[r2SCAN meta-GGA] cubic LiRa₂AmO₆ [Fm3̄m]: magnetic moment = 0.00 μB per atom
[r²SCAN+rVV10] monoclinic K₂PaSe₃ [C2/m]: magnetic moment = 0.00 μB per atom